Calculations on Rb11Ag3O5 (space group C2/m) with r2SCAN+rVV10 yield an elastic shear modulus of 11 GPa and a Young modulus of 30 GPa.

With r2SCAN+rVV10, we obtain for Sn₃SeS₂ (space group Pnma) (temperature: 300) a r2SCAN BTE lattice thermal conductivity along c at 300 K of 1.32 W/mK.

With PBEsol, we obtain for the (110) facet of Ti₄ON₄ (space group I4/m) a surface energy of 1.68 J/m².

Calculations on Cd₂Si₂AsP₃ (space group C2) with r2SCAN yield a net magnetic moment μ of 0.00 Bohr magnetons per atom.

With r2SCAN+U, we obtain for the (100) facet of FeInO₃ (space group Pnma) a surface energy of 1.43 J/m².

Calculations on the (0001) facet of Li₅Ag₄Sb₃ (space group P3m1) with r2SCAN yield a surface energy of 0.45 J/m².

With PBEsol, we obtain for Cs₆ZnTl₆Sn₆ (space group R3̄) a volume of 39.6 Å^3/atom.

With HSE06, we obtain for GeSiB38As38 (space group P3) a density of 5.20 g/cm3 and an energy above the lowest-energy combination of other phases of 39 meV/atom.

With r2SCAN+rVV10, we obtain for Sr₂Pr₂As₃Br (space group R3̄m) a bulk elastic modulus of 49 GPa.

Calculations on Pb₄La₄Ti₇O₂₄ (space group P1) with HSE06, on the structure from r2SCANh yield a HSE06 electronic dielectric constant of 5.64.

Calculations on Ir₂Pt₆BeSi₃ (space group P4̄m2) with r2SCAN yield an increase in Raman shift of the highest-energy Raman-allowed mode under a linear compression of 1% of 27.3 cm⁻¹.

With HSE06 with independent particles, we obtain for MnAl₃Sb₃Se (space group R3m) (wavelength: 248) an α at 248 nm based on the HSE06 electronic structure of 138.17 per μm and an electronic dielectric constant ε∞ (HSE06, IPA) of 8.29.

Calculations on the (001) facet of CaFeScO₄ (space group P2₁/m) with r2SCAN+U yield an ionization potential (IP) of 4.82 eV.

With G0W0 with spin-orbit coupling, we obtain for Pb₃Ta₄O₁₃ (space group R3m) a computed band gap of 4.31 eV.

Calculations on BaMgPb (space group P4/nmm) with r2SCAN yield a density of 5.99 g/cm3, an energy above the lowest-energy combination of other phases of -89 meV/atom, a cohesion energy of 2.83 eV per atom and a density of states at the Fermi level of 0.08 per eV per atom.

Calculations on Ti₃Re₂Ge₃ (space group P6₃/mcm) with PBEsol yield a bulk elastic modulus of 193 GPa.